Simulation summary

Formula	Space group	Case	Method	Remark	Result
Ru (elemental ruthenium)	Fm$\bar{3}$m, No. 225	in shear on (111) along [-1-12], other stresses relaxed	DFT-r2SCAN	-	volume change (at 1.4% shear strain) 0.0 %; volume change (at 3.5% shear strain) 0.1 %; volume change (at 7% shear strain) 0.2 %
amorphous 1:4:1 indium-gallium-zinc oxide	-	O atom (bonded to 3 Ga; 2.72 Å from the defect) at interstitial H (charge -1; as H on metal; nearest metals Ga at 1.6 Å, Ga at 1.8 Å, Zn at 2.8 Å, Ga at 3.1 Å and In at 3.2 Å)	DFT-r2SCAN	such values missed their lab check; a learned potential made the glass; usually not the lowest form at this charge	quadrupole coupling C_Q of ¹⁷O 4.40 MHz; field-gradient asymmetry η 0.42
the aqueous cleavage of the Si-O bond of SiF3-OSiH3 (a cluster model of SiO2) by acid hydrolysis with H3O⁺	-	2 further explicit waters, etchant at 1 mol/L, associative path	B3LYP-D4/C-PCM	this method missed its lab check; probably too high, as the hydronium must stay beside the bond	Gibbs energy rise at 25 °C (between the two points that set ωB97M-V's barrier) 68.0 kJ/mol
gas-phase formation of WH$_3$(O)F and HF from WH$_2$(O)F$_2$ and H$_2$ by protonolysis	-	-	CCSD(T)//ωB97X-D3(BJ)	the same calculation in ωB97M-V missed its lab check on transition metals' reaction enthalpies	reaction enthalpy at 298 K 72.5 kJ/mol
(010)-oriented freestanding β-Ga$_2$O$_3$ (C2/m) film 10 cation layers thick	-	indexed on a 12.2 × 3.0 × 5.8 Å cell, at -2% biaxial strain, bare	r2SCAN+rVV10	not checked against measurements	effective coordination number in cation layer 1 (counted from the surface, mean of both faces) 4.3
Si$_3$N$_4$ on the polar planes of Al$_{0.25}$Ga$_{0.75}$N	-	N vacancy (charge -1; 0.8 Å into the Al0.25Ga0.75N from the interface at the N face (000-1) of Al0.25Ga0.75N; nearest its centre are Si at 1.6 Å, Ga at 1.8 Å and Ga at 1.8 Å) in a stack	PBEsol on HSE06 geometries	atoms' shifts narrowly missed their lab check; one small model of the interface	initial-state N 1s binding-energy shift caused by the defect (one atom 3.0 Å from the defect's centre) -0.25 eV; initial-state N 1s binding-energy shift caused by the defect (one atom 3.1 Å from the defect's centre) -0.64 eV; initial-state Ga 2p binding-energy shift caused by the defect (one atom 3.1 Å from the defect's centre) -0.44 eV; initial-state N 1s binding-energy shift caused by the defect (one atom 3.2 Å from the defect's centre, the 3rd highest in value of 3 sorts there) -0.56 eV; initial-state N 1s binding-energy shift caused by the defect (one atom 3.2 Å from the defect's centre, the 2nd highest in value of 3 sorts there) -0.48 eV; initial-state N 1s binding-energy shift caused by the defect (one atom 3.2 Å from the defect's centre, the highest in value of 3 sorts there) -0.42 eV
sapphire (aluminum(III) oxide)	-	Y$_\text{Al}$-C$_\text{Al}$ complex, charge +1, atom: O with 1 C at 1.30 Å, 1 Al at 2.02 Å and 1 Y at 2.38 Å, 1.3 Å from the defect	DFT-r2SCAN	-	Bader charge of O (ground state) -1.36 e; change in the Bader charge of O (from the perfect crystal) 0.31 e
P_C + H near the 4H-SiC/SiO$_2$ interface (polar faces)	-	3.8 Å into the 4H-SiC from interface 1, the Si face, (0001), of 4H-SiC against SiO2	TASK	one site in one model; a metastable level in HSE06; the passivant doesn't stay bonded at the defect; the same calculation in HSE06 missed its lab check	transition level above valence band of 4H-SiC (+2/+1) 1.72 eV; transition level above valence band of 4H-SiC (+1/0) 0.40 eV
CF$_2$C(O)CC(CF)O* on Al/Cu-terminated η2-CuAl(001), Miller indices in the b < c < a setting	-	-	optB88-vdW//rev-vdW-DF2	the same calculation in rev-vdW-DF2 missed its lab check; some starts fell apart, so it may be short-lived	formation energy (against H2O(g), CH4(g), HF(g) and H2(g)) 8.11 eV
amorphous 1:3:6 indium-gallium-zinc oxide	-	O atom (bonded to 4 Zn at 1.93 to 2.11 Å), defect-free, quenched sample 7	HSE06 on r2SCAN geometries	such values missed their lab check; a learned potential made the glass	quadrupole coupling C_Q of ¹⁷O 1.52 MHz
BiSbTe$_3$	P2/m, No. 10	Gd$_\text{Sb}$, an ordered alloy	DD-RSH-CAM	-	distance from the Gd atom to its nearest neighbour, Te (charge 0) 3.12 Å; displacement of the Gd atom from the lattice site (charge 0) 0.09 Å
the aqueous cleavage of the Si-O bond of Si(CH3)(OH)2-OSiH3 (a cluster model of a low-k organosilicate) by F⁻	-	no further explicit waters, etchant at 1 mol/L, associative path	DLPNO-CCSD(T)/CBS//B3LYP-D4 plus ωB97M-V/SMD solvation	this method missed its lab check; with so few waters the separated reactants lie too high, so the etchant seems too reactive	Gibbs energy of the reactant complex relative to the separated reactants (25 °C) -39.7 kJ/mol; Gibbs energy of the first transition state relative to the separated reactants (Si-F forms, 25 °C) -9.8 kJ/mol; Gibbs energy of the intermediate relative to the separated reactants (adduct, 25 °C) -35.9 kJ/mol; Gibbs energy of the second transition state relative to the separated reactants (Si-O breaks, 25 °C) -8.5 kJ/mol; Gibbs energy of the product complex relative to the separated reactants (25 °C) -34.5 kJ/mol